amorphous SiO2 with 4.1 OH per nm², reaction O-H* + O-La(C5H5)2* → (O)2La(C5H5)* + CpH (later ligand exchange; following O-H* + LaCp3 → O-La(C5H5)2* + CpH; the grafted La is bonded to one O and two OH of the surface), 1.45 nm² cell
functional: r2SCAN+rVV10
remark: one patch of a glass that a learned potential made
post-reaction HOMO level of the slab relative to E_vac (any gaseous by-product removed): -6.12 eV
slab LUMO energy relative to vacuum after the reaction step (any gaseous product removed): -2.18 eV
Δμ_⊥ per cell after the step vs. the surface before it (positive outward, any gas product removed): -0.15 e Å